LiMgTl (space group P6₃/mmc, hexagonal) by DFT-r2SCAN → Fermi-level density of states g(E_F) in the presence of SOC 0.31 per eV per atom
Ca₂Pd₂Au₅In (space group P4/mbm, tetragonal) by DFT-r2SCAN → Fermi-level density of states g(E_F) in the presence of SOC 0.30 per eV per atom